Calculated properties

monoclinic CdPbSe2 (space group Cm)
functional: rev-vdW-DF2
V/N: 26.7 Å³/atom

PbCdSTe (space group P4/mmm), at 1 GPa
functional: PET-OMat-S (machine-learned potential)
V/N: 28.2 Å³/atom

tetragonal AlAs2Ga2P (space group I-4m2)
functional: optB88-vdW
V/N: 22.9 Å³/atom

hexagonal PdPtSi (space group P6_3/mmc)
functional: DFT (PBEsol)
V/N: 14.1 Å³/atom